Simulation summary

According to optPBE-vdW, AlCoH<sub>2</sub>O<sub>4</sub> (space group #8) has an energy relative to the composition-weighted average of HCoO<sub>2</sub> and HAlO<sub>2</sub> in their Cmc21 forms of 2.005 meV per atom.